First-principles data

When the orthorhombic F$_{3}$InZn (021) surface [Cmcm] (top layer F, then Zn, from the bulk band edges) is calculated with r2SCAN+rVV10, the E$_{vac}$ − E$_{CBM}$ is 5.19 eV.